First-principles data

Compound	Symmetry	System	Theory	Result
Ba₃YHf₂O₉	P3̄m1, no. 164	neutral Ba monovacancy (site 2 of 2), 30-atom cell	HISS+SOC	average DOS within approximately ±0.4 eV of the Fermi level 0.533 states/eV per atom
Ru₂RhCo₂Al₅	P1, no. 1	Ni replacing Co (14-fold site), 1 in 6	MACE-MPA-0 (machine-learned potential)	substitution energy -0.23 eV